r2SCAN meta-GGA run on Ru segregant at the Σ11 (113)[1-10] STGB in fcc Cu, one solute atom per 0.85 nm² (remark: not checked against measurements) finished: solute energy at the fracture surface, left in place after cleavage, relative to substitutional solution in bulk Cu (negative = segregates) = 0.70 eV